At the LAK on r²SCAN geometries level, an H on metal at an O vacancy holding two H (charge +2) in amorphous In-Ga-Zn-O (In:Ga:Zn = 2:1:1) (remark: such values missed their lab check, which had only other elements; a learned potential made the glass; some sites include a lasting rearrangement of the glass) shows a ²H C_Q magnitude (mean of 8 sites) of 0.050 MHz, a ²H nuclear quadrupole coupling constant C_Q (absolute value, minimum over 8 sites) of 0.027 MHz, a max. absolute ²H QCC (C_Q, 8 sites) of 0.086 MHz and a site-to-site variation in the absolute ²H quadrupole coupling constant C_Q (1σ, 8 sites) of 0.025 MHz. According to DFT-r2SCAN, a hydroxyl's H at interstitial H (charge +1) in amorphous Ga-Zn oxide (Ga:Zn = 1:2) (remark: such values missed their lab check, which had only other elements; a learned potential made the glass; most sites include a lasting rearrangement of the glass) has a size of the quadrupole coupling C_Q of ²H, mean over the 3 sites where its O is bonded to 2 Zn of 0.259 MHz and a size of the quadrupole coupling C_Q of ²H, mean over the 9 sites where its O is bonded to 3 Zn of 0.259 MHz. At the HSE06 on r²SCAN geometries level, an H on metal at an O vacancy holding one H (charge -1; with two electrons trapped on metals) in amorphous In-Ga-Zn-O (In:Ga:Zn = 2:3:1) (remark: such values missed their lab check, which had only other elements; a learned potential made the glass; some sites may ionize in a larger cell; some sites aren't minima in HSE06; some sites include a lasting rearrangement of the glass; most sites are probably less stable than at charge +1) shows a ²H C_Q magnitude (mean of 30 sites) of 0.068 MHz, a ²H nuclear quadrupole coupling constant C_Q (absolute value, minimum over 30 sites) of 0.036 MHz, a max. absolute ²H QCC (C_Q, 30 sites) of 0.112 MHz, a site-to-site variation in the absolute ²H quadrupole coupling constant C_Q (1σ, 30 sites) of 0.020 MHz, an average absolute quadrupolar coupling constant C_Q of H-2, 7 sites bonded to 1 Ga of 0.078 MHz and an average absolute quadrupolar coupling constant C_Q of H-2, 3 sites bonded to 2 Ga of 0.093 MHz. At the HSE06 on r²SCAN geometries level, a hydroxyl's H at interstitial H (charge -1; with two electrons trapped on metals) in amorphous In-Ga-Zn oxide (In:Ga:Zn = 10:1:1) (remark: such values missed their lab check, which had only other elements; a learned potential made the glass; most sites may ionize in a larger cell; some sites aren't minima in HSE06; most sites include a lasting rearrangement of the glass; most sites are probably less stable than at charge +1) shows a ²H C_Q magnitude (mean of 30 sites) of 0.245 MHz, a ²H nuclear quadrupole coupling constant C_Q (absolute value, minimum over 30 sites) of 0.155 MHz, a max. absolute ²H QCC (C_Q, 30 sites) of 0.293 MHz, a site-to-site variation in the absolute ²H quadrupole coupling constant C_Q (1σ, 30 sites) of 0.036 MHz, a size of the quadrupole coupling C_Q of ²H, mean over the 7 sites where its O is bonded to 2 In of 0.227 MHz and a magnitude of the ²H NQCC C_Q, 3-site average for O–H groups bound through O to 2 In and 1 Ga of 0.232 MHz. At the DFT-r2SCAN level, an H on metal at interstitial H (charge -1) in amorphous In-Ga-Zn-O (In:Ga:Zn = 4:2:3) (remark: such values missed their lab check, which had only other elements; a learned potential made the glass; some sites include a lasting rearrangement of the glass; most sites probably have a lower form) shows a ²H C_Q magnitude (mean of 24 sites) of 0.056 MHz, a ²H nuclear quadrupole coupling constant C_Q (absolute value, minimum over 24 sites) of 0.033 MHz, a max. absolute ²H QCC (C_Q, 24 sites) of 0.074 MHz, a site-to-site variation in the absolute ²H quadrupole coupling constant C_Q (1σ, 24 sites) of 0.012 MHz and an average absolute quadrupolar coupling constant C_Q of H-2, 6 sites bonded to 1 In and 1 Zn of 0.064 MHz. At the LAK on r²SCAN geometries level, an H on metal at an O vacancy holding one H (charge +1) in amorphous In-Ga-Zn-O (In:Ga:Zn = 4:1:1) (remark: such values missed their lab check, which had only other elements; a learned potential made the glass; some sites include a lasting rearrangement of the glass) shows a ²H C_Q magnitude (mean of 21 sites) of 0.044 MHz, a ²H nuclear quadrupole coupling constant C_Q (absolute value, minimum over 21 sites) of 0.016 MHz, a max. absolute ²H QCC (C_Q, 21 sites) of 0.080 MHz, a site-to-site variation in the absolute ²H quadrupole coupling constant C_Q (1σ, 21 sites) of 0.018 MHz, an average absolute quadrupolar coupling constant C_Q of H-2, 11 sites bonded to 2 In of 0.044 MHz and an average absolute quadrupolar coupling constant C_Q of H-2, 3 sites bonded to 1 In and 1 Ga of 0.062 MHz. According to HSE06 on r²SCAN geometries, an H on metal at an O vacancy holding two H (charge +2) in amorphous Ga-Zn oxide (Ga:Zn = 5:1) (remark: such values missed their lab check, which had only other elements; a learned potential made the glass) has a ²H C_Q magnitude (mean of 8 sites) of 0.086 MHz, a ²H nuclear quadrupole coupling constant C_Q (absolute value, minimum over 8 sites) of 0.068 MHz, a max. absolute ²H QCC (C_Q, 8 sites) of 0.108 MHz and a site-to-site variation in the absolute ²H quadrupole coupling constant C_Q (1σ, 8 sites) of 0.014 MHz. According to DFT-r2SCAN, an H on metal at an O vacancy holding two H (charge +2) in amorphous In-Ga-Zn oxide (In:Ga:Zn = 1:3:2) (remark: such values missed their lab check, which had only other elements; a learned potential made the glass; some sites include a lasting rearrangement of the glass) has a ²H C_Q magnitude (mean of 8 sites) of 0.066 MHz, a ²H nuclear quadrupole coupling constant C_Q (absolute value, minimum over 8 sites) of 0.031 MHz, a max. absolute ²H QCC (C_Q, 8 sites) of 0.104 MHz and a site-to-site variation in the absolute ²H quadrupole coupling constant C_Q (1σ, 8 sites) of 0.024 MHz. According to HSE06 on r²SCAN geometries, an H on metal at an O vacancy holding one H (charge +1) in amorphous In-Ga-Zn-O (In:Ga:Zn = 1:1:2) (remark: such values missed their lab check, which had only other elements; a learned potential made the glass; some sites include a lasting rearrangement of the glass) has an average absolute quadrupolar coupling constant C_Q of H-2, 4 sites bonded to 2 Zn of 0.051 MHz. At the DFT-r2SCAN level, a hydroxyl's H at interstitial H (charge -1; with two electrons trapped on metals) in amorphous In-Ga-Zn oxide (In:Ga:Zn = 1:1:4) (remark: such values missed their lab check, which had only other elements; a learned potential made the glass; most sites may ionize in a larger cell; some sites aren't minima in HSE06; some sites include a lasting rearrangement of the glass; most sites are probably less stable than at charge +1) shows a ²H C_Q magnitude (mean of 26 sites) of 0.240 MHz, a ²H nuclear quadrupole coupling constant C_Q (absolute value, minimum over 26 sites) of 0.143 MHz, a max. absolute ²H QCC (C_Q, 26 sites) of 0.312 MHz, a site-to-site variation in the absolute ²H quadrupole coupling constant C_Q (1σ, 26 sites) of 0.049 MHz, a magnitude of the ²H NQCC C_Q, 5-site average for O–H groups bound through O to 1 Ga and 2 Zn of 0.235 MHz and a magnitude of the ²H NQCC C_Q, 3-site average for O–H groups bound through O to 1 In and 1 Zn of 0.248 MHz. At the LAK on r²SCAN geometries level, an H on metal at interstitial H (charge -1) in amorphous In-Ga-Zn-O (In:Ga:Zn = 2:1:3) (remark: such values missed their lab check, which had only other elements; a learned potential made the glass; some sites aren't minima in HSE06; some sites include a lasting rearrangement of the glass; most sites probably have a lower form) shows an average absolute quadrupolar coupling constant C_Q of H-2, 3 sites bonded to 1 In and 1 Ga of 0.069 MHz, an average absolute quadrupolar coupling constant C_Q of H-2, 5 sites bonded to 1 In and 1 Zn of 0.069 MHz, an average absolute quadrupolar coupling constant C_Q of H-2, 7 sites bonded to 2 Zn of 0.062 MHz and an average absolute quadrupolar coupling constant C_Q of H-2, 3 sites bonded to 3 Zn of 0.063 MHz. According to LAK on r²SCAN geometries, an H on metal at interstitial H (charge -1) in amorphous In-Zn-O with In:Zn = 1:1 (remark: such values missed their lab check, which had only other elements; a learned potential made the glass; some sites may ionize in a larger cell; some sites aren't minima in HSE06; some sites include a lasting rearrangement of the glass; most sites probably have a lower form) has an average absolute quadrupolar coupling constant C_Q of H-2, 9 sites bonded to 1 In and 1 Zn of 0.069 MHz, an average absolute quadrupolar coupling constant C_Q of H-2, 3 sites bonded to 1 In and 2 Zn of 0.051 MHz and an average absolute quadrupolar coupling constant C_Q of H-2, 5 sites bonded to 2 Zn of 0.053 MHz.